At the r2SCAN on HSE06 geometries level, antisite B on the N sublattice (B$_\text{N}$) in boron nitride (BN) [#216] (charge +3, spin 1/2, about C1 symmetry, nucleus: B with 2 N at 1.58 to 1.70 Å and 3 B at 1.67 to 1.87 Å, part of the defect and with the most spin) (remark: this charge is never the stable one) shows a ¹¹B nuclear quadrupole coupling eQV_zz/h of 2.22 MHz and a Voronoi spin population of the atom of 0.316 electrons.